Simulation summary

r²SCAN gives Sr₂MnPaS₆ [P2₁/c, no. 14] a mean Bader basin volume (Sr) of 18.8 Å³, a mean Bader basin volume (Mn) of 10.3 Å³, a mean Bader basin volume (Pa) of 18.5 Å³ and a mean Bader basin volume (S) of 28.5 Å³. r²SCAN predicts that recoil-free γ-ray resonance absorption by tin-119 in Mg₄GaSn₃ [Pmm2, no. 25] has a mean isomer shift against CaSnO3 or SnO2 of 2.15 mm/s. r²SCAN predicts that MnRh6Ir [P4/mmm] has a resistivity times mean free path along worst axis of 8.24 ×10⁻¹⁶ Ω m². r²SCAN+rVV10 gives K₃AuI₂ [Immm, no. 71] a distance to the next valence band of 0.52 eV. r²SCAN predicts that MgZr3Ru2 [P4/mmm] has a mean Bader basin volume (Mg) of 6.9 Å³, a mean Bader basin volume (Zr) of 17.0 Å³ and a mean Bader basin volume (Ru) of 23.7 Å³. r²SCAN+U predicts that Sr₂Mn(OH)₆ [P2₁/c, no. 14] has a bulk modulus of 55 GPa. r²SCAN predicts that ordered Mg₀.₅Zn₀.₅Rh [P4/mmm, no. 123] has a plasma frequency of 6.45 eV, a rms Fermi velocity of 6.93 ×10⁵ m/s, a resistivity times mean free path of 8.46 ×10⁻¹⁶ Ω m², a lowest plasma frequency of 6.20 eV, a highest plasma frequency of 6.91 eV and a resistivity times mean free path along best axis of 7.08 ×10⁻¹⁶ Ω m². r²SCAN gives Li₃Pt₂Si [I4₁/amd, no. 141] a permittivity at 633 nm (ε1) of -8.9 and a permittivity at 633 nm (ε2) of 16. r²SCAN+rVV10 shifted to the HSE06 gap predicts that K₆SBr₂Cl₂ [C2/m, no. 12] has a refractive index at long wavelengths of 1.59, an electronic permittivity of 2.52, a refractive index at 589 nm of 1.63, a birefringence at long wavelengths of 0.021, a birefringence at 589 nm of 0.040 and a Abbe number of 15. r²SCAN gives BaIr₄Ge₆ [I4̄2m, no. 121] a permittivity at 633 nm (ε1) of 17 and a permittivity at 633 nm (ε2) of 17. r²SCAN gives Cr₂Mn₃Ga [P4/mmm, no. 123] a magnetic moment of 0.82 μB per atom. r²SCAN+U shifted to the HSE06 gap gives Bi₄CoAl₇O₁₈ [P2, no. 3] a refractive index at long wavelengths of 2.00, an electronic permittivity of 4.00, a refractive index at 589 nm of 2.05, a birefringence at long wavelengths of 0.026, a birefringence at 589 nm of 0.025 and a Abbe number of 29. r²SCAN+rVV10 predicts that SrPbCl₄ [I4₁/amd, no. 141] has a calculated band gap of 4.40 eV. r²SCAN+rVV10 predicts that Rb₃AgMg₂Cl₉ [P3̄m1, no. 164] has a magnetic moment of 0.07 μB per atom. r²SCAN predicts that ZnAu₂F₈ [P2₁/c, no. 14] has a hole mass (along b) of 2.1 m_e and a hole mass (at 31° from c) of 9.0 m_e. r²SCAN predicts that La₂Zn₅Ge₃ [Ibam, no. 72] has a unscreened plasma energy of free electrons of 3.07 eV, a least unscreened plasma energy over polarisations of 2.35 eV, a lowest plasmon of 13.41 eV, a sunlight absorbed by an opaque piece of 41 %, a daylight through a 10 nm film of 19 % and a width of hyperbolic range of 0.00 eV. r²SCAN+rVV10 predicts that SrPuBr₄ [R3̄m, no. 166] has a magnetic moment of 1.00 μB per atom. r²SCAN gives recoil-free γ-ray resonance absorption by iridium-193 in Ir₂In₂Ga [Ibam, no. 72] an isomer shift against Ir metal (Ir) of -0.81 mm/s. HSE predicts that SnTeSe₃ [P6₃mc, no. 186] has a calculated band gap of 0.05 eV. r²SCAN gives AgBiO₃ [Cmmm, no. 65] a nearest neighbours (Ag–O) of 2.02 Å and a nearest neighbours (Bi–O) of 2.22 Å. r²SCAN gives CrMnP₂ [Pmc2₁, no. 26] a resistivity times mean free path along worst axis of 26.4 ×10⁻¹⁶ Ω m². r²SCAN+U gives NaUBr5 [C2/c] an energy above hull of 47 meV/atom and a density of 4.28 g/cm³. r²SCAN gives Sr₂Rh₄Bi₃Sb [P4̄m2, no. 115] a nearest neighbours (Rh–Bi) of 2.68 Å, a nearest neighbours (Rh–Sb) of 2.68 Å and a nearest neighbours (Sr–Rh) of 3.56 Å. r²SCAN+rVV10 predicts that Zn₄MnTe₄Se [I4̄, no. 82] has a mean Bader charge (Zn) of 0.66 e, a mean Bader charge (Mn) of 0.96 e, a mean Bader charge (Te) of -0.69 e and a mean Bader charge (Se) of -0.82 e. r²SCAN with spin–orbit coupling gives NaBiHgF₆ [P3, no. 143] a valence spin splitting of 0.00 meV and a conduction spin splitting of 240 meV. r²SCAN+rVV10 gives RbK₂ZnCl₅ [I4/mcm, no. 140] an electrons per atom (filled shells, Rb 4p) of 6.0, a band centre from the valence band top (filled shells, Rb 4p) of -8.81 eV, an electrons per atom (filled shells, K 3p) of 6.0, a band centre from the valence band top (filled shells, K 3p) of -11.61 eV, an electrons per atom (filled shells, Zn 3d) of 10 and a band centre from the valence band top (filled shells, Zn 3d) of -5.39 eV. r²SCAN+rVV10 gives CaAgScTe₃ [P2₁/m, no. 11] a bulk modulus of 44 GPa. r²SCAN+rVV10 gives CsCrP₂Se₂S₅ [C2, no. 5] a calculated least direct gap of 2.04 eV. r²SCAN gives Mg₃Ag₄Sn₂ [C2/m, no. 12] a field gradient Vzz (Sn) of 10.9 ×10²¹ V/m² and a field gradient's asymmetry (Sn) of 0.43. r²SCAN with spin–orbit coupling predicts that AsO₂ [C2/c, no. 15] has a r2SCAN gap with the coupling of 2.61 eV. r²SCAN gives TaPd8 [I4/mmm] a field gradient Vzz (Ta) of -1.68 ×10²¹ V/m², a field gradient's asymmetry (Ta) of 0.00, a quadrupole coupling size (Ta) of 129 MHz and a highest NQR line (Ta) of 27.5 MHz. r²SCAN gives LaCu₂Au₄ [I4/mmm, no. 139] a reflectance (450 nm) of 51 %, a reflectance (550 nm) of 56 %, a reflectance (633 nm) of 63 % and a reflectance (650 nm) of 64 %.